Calculated properties

| compound | space group | system | functional | remark | result |
|---|---|---|---|---|---|
| Ru(η5-C5H5)2 adsorbed on clean Co(0001) | - | coverage 1.19 per nm², intact | vdW-DF2 | partly dissociated, with a bond stretched by over 18%; at best metastable, as a reacted form is lower in r2SCAN+rVV10 | min. d(Ru–Co), adsorbate Ru to surface Co 2.49 Å |
| a-InZnO (In:Zn = 1:1) | - | O atom (of a hydroxyl; neighbours Zn at 2.03 Å (which has 4 O), In at 2.22 Å (6 O), In at 2.41 Å (5 O); H at 0.980 Å; 0.98 Å from the defect) at interstitial H (charge +1; as a hydroxyl; nearest metals In at 2.4 Å, Zn at 2.4 Å, In at 2.7 Å, Zn at 2.7 Å and In at 2.7 Å), 1 eV broadening, energy scale calibrated to ZnO's measured peak | LAK with a full core hole on r2SCAN geometries | such values missed their lab check; a learned potential made the glass | O K-edge absorption onset at a cross section of 0.25 Mb 533.33 eV; normalized first moment of the O K-edge XAS spectrum over 528–548 eV 539.26 eV; O K-edge XAS peak position (1st of 2 peaks) 535.6 eV; O K-edge absorption peak energy (2nd of 2 peaks) 539.8 eV |
| RuO4 on the bare (10-10) surface of wurtzite ZnO | - | coverage 0.75 per nm², intact | rev-vdW-DF2//r2SCAN+rVV10 | not checked against measurements; the gap nearly closes, so it's sensitive to the cell and method | adsorption energy (negative if bound) -0.99 eV |
| α-cristobalite SiO2(101) with 4.9 single silanols per nm² | - | band of the Si-O stretch of O bonded to Hf and Si (mixed with the Hf-O stretch of O bonded to Hf and Si; one mode per cell) at the reacting site after the step O-Hf(C5H5)(NMe2)(OH)* + H2O → O-Hf(C5H5)(OH)2* + HNMe2 (earlier: HfCp(NMe2)3 binds at O-H and loses NMe2 as HNMe2, then H2O replaces the grafted group's NMe2 with OH, releasing HNMe2), 1.6 nm² cell | GGA-PBEsol | not checked against measurements; the product may have lower forms; rough, from few k-points | IR band intensity per simulation cell (sum over both field directions parallel to the surface) 45 km/mol |
| an N vacancy with added H near the interface of Si3N4 on the polar faces of GaN | - | 3.9 Å into the GaN from interface 1, the Ga face, (0001), of GaN against Si3N4 | HISS | one site in one model; shallow levels aren't counted; the passivant doesn't stay bonded at the defect | stable charge state at the VBM of GaN 2 e; lowest-energy charge state with the Fermi level at the GaN CBM 0.00 e |
| solution-phase equilibrium [La(C2H6O7P2)(H2O)6]⁺ ⇄ [La(C2H5O7P2)(H2O)5] + H⁺ + H2O (solvent: water) | - | ligand, in any protonation state: 1-hydroxyethane-1,1-diphosphonate | r2SCAN-D4/SMD//B3LYP-D4 with 12 explicit outer waters | the same calculation in ωB97M-V/SMD missed its lab check; the method's mean absolute error on like measurements is 2.6 log units | pK_a at 25 °C 5.4 |
| Ga2O3 (amorphous) | - | Ga atom (bonded to 4 O; 3.43 Å from the defect) (the lower in shift of 2 such) at an O vacancy with one H 2.4 Å away (charge -1; as H on metal; the missing O was bonded to 4 Ga; the metals nearest to the vacant site are Ga at 1.2 Å, Ga at 1.5 Å, Ga at 3.2 Å, Ga at 3.4 Å and Ga at 3.4 Å) | r²SCAN | not checked against measurements; a learned potential made the glass; metals trap two of the electrons; without the cell's charged background, about 0.2 eV higher per unit of positive charge; with the core hole its sign may differ | initial-state chemical shift of the Ga 1s binding energy from its mean in the defect-free film 0.06 eV; ΔEB(Ga 1s, initial state) with respect to the same site in the defect-free cell -0.12 eV |
| amorphous In-Ga-Zn oxide (In:Ga:Zn = 1:4:1) | - | O atom (bonded to 1 In and 2 Ga at 1.85 to 2.19 Å), defect-free, quenched sample 6 | LAK on r2SCAN geometries | such values missed their lab check; a learned potential made the glass | C_Q(¹⁷O) 4.78 MHz |
| P-3m1 hexagonal La2O3 (10-10) film, free-standing, 4 cation layers | - | indexed on a 3.9 × 3.9 × 6.1 Å cell, 2×1 cell, with 5 H2O taken up on each face per 48 Å² cell | r2SCAN on r2SCAN+rVV10 geometries | the same calculation in r2SCAN+rVV10 missed its lab check; the bare film is only metastable | ΔE per adsorbed H2O with respect to the clean film (negative when adsorption is favored) -1.510 eV |
| bare InP(111)A-(2×2) | - | reaction InCl(g) → InCl* (adsorption of a growth species), 1.80 nm² cell | RPBE//r2SCAN+rVV10 | not checked against measurements | energy change on adsorption ΔE -0.24 eV |
| the gas-phase dissociative ionization e⁻ + BMe3(thf) → BMe3⁺ + THF + 2 e⁻ | - | thf: tetrahydrofuran | CCSD(T)//ωB97X-D3(BJ) | not checked against measurements | thermochemical threshold at 0 K 10.31 eV |
| H/Ge(100)-(2×1) with H-Ge-Ge-H dimers | - | etch step (*Ge)2(*GeH)GeI + HI(g) → (*Ge)2GeI2 + *GeH2 (HI breaking the Ge-Ge dimer bond), 1.28 nm² cell | r2SCAN+rVV10 | its k-points omit Γ, so the gap may be too wide | position of the slab's highest filled level prior to reaction, with the vacuum level set to zero -5.19 eV; slab conduction band minimum (CBM) including surface states, relative to vacuum, before reaction -3.80 eV; top of the slab's occupied states relative to vacuum at the end of the step, with any evolved gas removed -5.18 eV; E_LUMO of the reacted slab (E_vac = 0, any gas product removed) -3.69 eV |
| monoclinic HfO2 | - | La-W pair (La_Hf–W_Hf), charge -1, spin 1, about C1 symmetry, nucleus: Hf with 7 O at 2.04 to 2.24 Å, 3.38 Å from the atom with the most spin | HSE | hardly checked against measurements for such a metal; the isotropic part lacks core polarization | ¹⁷⁷Hf HFC principal value Aii (lowest in magnitude) 8.19 MHz; hafnium-177 hyperfine interaction tensor eigenvalue with the middle absolute value 8.66 MHz; largest-magnitude principal value of the ¹⁷⁷Hf hyperfine tensor 9.25 MHz |
| gaseous CrCl3 | - | name: chromium trichloride | binary-encounter-Bethe (BEB) theory on Hartree-Fock orbitals with an ωB97M-V threshold | not checked against measurements; its ionization threshold is unsure | total electron impact ionisation cross-section at 12 eV 0.140 Å²; total electron impact ionisation cross-section at 15 eV 1.17 Å² |
| tetragonal (P42/nmc) ZrO2 with La on 3.12% of the cation sites, Sc on 3.12% of the cation sites and compensating vacancies on 1.56% of the O sites | - | stress-free, one quasi-random Zr30LaScO63 cell | GGA-PBEsol | not checked against measurements | average high-frequency dielectric constant ε∞ 5.52 |
| near-interfacial nitrogen vacancy in the HfO2/GaN(0001) system | - | 1.5 Å into the GaN from interface 1, the Ga face, (0001), of GaN against HfO2, at a site bonded to 4 Ga | HSE | one site in one model; one charge is only metastable; the defect moves or rebonds away from this site; includes a wider rearrangement of the stack; this method missed its lab check | (+1/-1) charge transition level above the VBM of amorphous HfO2 4.74 eV; Ec − E(+1/-1), amorphous HfO2 0.82 eV |
| a-InGaO (In:Ga = 3:1) | - | O atom (bonded to 4 In; 2.83 Å from the defect) at an O vacancy (charge +2; the missing O was bonded to 3 In and 1 Ga; nearest metals In at 2.2 Å, Ga at 2.2 Å, In at 2.3 Å, In at 2.5 Å and In at 3.3 Å) | LAK on r2SCAN geometries | such values missed their lab check; a learned potential made the glass; the structure isn't a minimum in HSE06 | C_Q(¹⁷O) 2.05 MHz |
| tetragonal AlTi | P4/mmm | L10 structure, in compression along [100], other stresses relaxed | GGA-PBEsol | - | σ_true (compression positive) at compressive strain ε = 12% 9.69 GPa; σ_true (compression positive) at compressive strain ε = 14% 10.1 GPa; σ_true (compression positive) at compressive strain ε = 16% 9.94 GPa; σ_true (compression positive) at compressive strain ε = 18% 8.16 GPa |
| Hf(NMe2)4 adsorbed on GaN(10-10), with one OH on each top Ga and one H on each top N | - | coverage 1.01 per nm², intact | r2SCAN+rVV10 | at best metastable, as a reacted form is lower in r2SCAN+rVV10 | min. d(Hf–O), adsorbate Hf to surface O 2.32 Å; length of the shortest O-H···N H-bond, measured from the surface H atom to the acceptor 1.75 Å; largest Hf-N bond length change upon adsorption 0.077 Å; largest C-N bond length change upon adsorption 0.015 Å |
| amorphous In-Ga-Zn oxide (In:Ga:Zn = 1:2:1) | - | Ga atom (bonded to 4 O at 1.78 to 1.90 Å), defect-free, quenched sample 7 | r2SCAN with semicore states | such values missed their lab check; a learned potential made the glass | C_Q (e²qQ/h) of ⁷¹Ga 24.6 MHz |
| BPSG oxide with atomic ratios B/Si = 3/14 and P/Si = 2/14 (simulation cell Si28B6P4O75) | - | reaction P-O + HBr → P-Br + H-O of one molecule with one P-O bond, at one 1.56 Å bond picked for a low transition state, with the attacked P bonded to 4 O, and the leaving O to 1 B and 1 P at an angle of 110° to the bond, with the molecule beside it, before it reacts | r2SCAN+rVV10 | the glass is a bond-switching model; other bonds change too; the molecule is no longer intact at the start | net atomic charge on the attacked P (Bader) 3.81 e; Bader charge on the leaving O atom -1.45 e; AIM charge on the bromine atom from the reactant molecule -0.61 e; Bader charge on the transferred H atom 0.57 e |
| hydroxylated anatase TiO2(001), with 4.7 terminal OH per nm² | - | reaction O-Ti(NMe2)3* + O3 → O-Ti(NMe2)2(NMeCH2-OOOH)* (oxidant's insertion; following O-H* + Ti(NMe2)4 → O-Ti(NMe2)3* + HNMe2; the grafted Ti is bonded to one O of the surface), 1.28 nm² cell | r2SCAN+rVV10 | not checked against measurements; the starting surface has a lower form | reaction energy with the separated reactants as the zero of energy, to the product -2.54 eV |
| amorphous In-Zn oxide (In:Zn = 1:5) | - | O atom (bonded to 1 In and 3 Zn; to 2 In and 2 Zn without the defect; 2.79 Å from the defect) at an O vacancy with one H 4.0 Å away (charge -1; as H on metal; the missing O was bonded to 4 Zn; the metals nearest to the vacant site are In at 1.9 Å, Zn at 2.0 Å, Zn at 2.0 Å, Zn at 2.0 Å and In at 3.2 Å) | r²SCAN | such values missed their lab check; a learned potential made the glass; it may ionize in a larger cell; metals trap two of the electrons, and in HSE06 such forms are almost never as stable as charge +1 | C_Q(¹⁷O) -2.78 MHz; asymmetry ηQ of the quadrupole coupling tensor 0.30 |
| N substituting for O near the interface of SiO2 on Si3N4 | - | 0.3 Å into the amorphous SiO2 from interface 2, at a site bonded to 2 Si | HSE | one site in one model; this method missed its lab check | (0/-1) charge transition level above the VBM of amorphous Si3N4 0.45 eV; Ec − E(0/-1), amorphous Si3N4 4.00 eV; (0/-1) charge transition level above the VBM of amorphous SiO2 2.78 eV; Ec − E(0/-1), amorphous SiO2 4.69 eV |
| (OH + H)/Si(100)-(2×1) (one pair per dimer, all OH on one side of the row) | - | surface Si atom (bonded to 3 Si, and to Si of the adsorbate; 1.5 Å below the adsorbate-free surface's top heavy atom) beside reacted SiH2 (turned into H3OSi (with OH from the slab, on Si)), coverage 0.85 per nm² | PBEsol ΔSCF on r2SCAN+rVV10 geometries | its lab check passed, but had no case like this; the surface is metastable, as it has a lower form; other products may be lower | EB(Si 2p3/2) (adsorbate-free surface E_vac = 0, calibrated to one experimental line) 103.71 eV; Si 2p3/2 BE shift from the substrate signal 0.00 eV |
| tetragonal IrO2 | P42/mnm | Co incorporated on the Ir sublattice (Co_Ir) | optB86b-vdW on r2SCAN geometries | - | atomic magnetic moment of cobalt 0 μB |
| a-GaZnO (Ga:Zn = 2:1) | - | Ga atom (bonded to 4 O; 3.82 Å from the defect) at an O vacancy holding two H (charge +2; as one H on metal and a hydroxyl; the missing O was bonded to 2 Ga and 2 Zn; nearest metals Ga at 1.7 Å, Ga at 2.3 Å, Zn at 2.4 Å, Zn at 2.5 Å and Ga at 3.5 Å) | LAK on r2SCAN geometries | such values missed their lab check; a learned potential made the glass | C_Q (e²qQ/h) of ⁷¹Ga -12.3 MHz |
| SnF4(001) facet | - | reaction Sn* + F* + Hdmae(g) → Sn(dmae)* + HF(g) (dmae = 2-dimethylaminoethoxide) at a top Sn atom (originally bonded to 6 F), 1.65 nm² cell | rev-vdW-DF2//r2SCAN+rVV10 | not checked against measurements | ΔE_uptake of the ligand -1.56 eV |
| HfO4Zr | Pc | La-Si pair (La_Hf–Si_Hf), polar orthorhombic phase, Hf and Zr in alternate (001) planes, charge 0, spin 1/2, about C1 symmetry, nucleus: La with 8 O at 2.32 to 2.91 Å, part of the defect, 4.56 Å from the atom with the most spin | r2SCAN on HSE06 geometries | a lower, rearranged state exists; the isotropic part lacks core polarization | isotropic HFCC for lanthanum-139 36.2 MHz; lanthanum-139 axial hyperfine parameter b (with A∥ = a + 2b) 9.79 MHz |
| a shorted capacitor of tetragonal (P4mm) PbZr0.5Ti0.5O3 (001) between Ni-ended NiAl(001) electrodes | - | 16 cation planes thick, ending in (Zr,Ti)O2 below and PbO above, ordered alloy, CsCl-type NiAl strained to fit the film, abrupt single-domain model, at the bottom electrode | LDA on r2SCAN+rVV10 geometries | the same calculation in r2SCAN+rVV10 missed its lab check; carriers spilled into the film in r2SCAN+rVV10, so barriers and fields reflect a pinned band edge, not the interface; includes any change in the interface's bonding | ΔΦB for electrons (P away from electrode − P toward electrode) 1.34 eV |
| cubic Mo | Im-3m | interstitial I diffusion | r²SCAN | not checked against measurements; the small cell strains the interstitial, raising its energy; the small cell strains the saddle, raising its energy | migration barrier for 3D diffusion without ZPE correction 0.55 eV; zero-point-corrected energy barrier to three-dimensional migration 0.53 eV |
| gas-phase dissociative ionization e⁻ + InMe(NEt2) → In(NEt2)⁺ + CH3 + 2 e⁻ | - | - | CCSD(T)//ωB97X-D3(BJ) | not checked against measurements | thermochemical threshold at 0 K 7.58 eV |